InGaO3 (space group Cm) (-2% uniaxial strain along [010]) was studied in HSEsol, where its theoretical direct gap E$_{g}$,dir equals 2.859 eV. In the lab, unstrained InGaO3 (β-Ga2O3 type, C2/m) shows a band gap of 3.3 eV (approximate).

Within HSE06@PBE, WMoSe2Te2 (space group P-6m2) (+0.75% uniaxial strain along [1-100]) is found to have a theoretical direct gap E$_{g}$,dir of 1.126 eV.

GaAl$_{2}$BN$_{4}$ (space group Pm) was studied in r2SCAN, where its theoretical direct gap E$_{g}$,dir equals 3.887 eV.

Within HSE06+D3(BJ), Cu2InAlO4 (space group P2/m) is found to have a theoretical direct gap E$_{g}$,dir of 2.666 eV.